Computed values

trigonal silicon(IV) oxide in No. 152, (01-12) slab, α-quartz structure, 16.0 Å slab, relaxed in the 1×1 cell, cut between atomic planes 0.23 Å apart, with O outermost on one side and Si on the other, on the side cut with Si outermost, for the O atom 0.68 Å below the outermost atom
functional: DFT-r2SCAN
remark: a lower magnetic state may have been missed; may depend on the slab's thickness; the slab may have begun to change phase, so it may depend on the thickness; the clean faces are a reconstruction, which may need heat to form; the indices depend on the axes' setting, which may be turned 180° about c from the usual one
outward displacement from the bulk site: -0.25 Å
lateral displacement from the bulk site: 0.61 Å
Bader charge: -1.62 e
shortest O-Si distance: 1.69 Å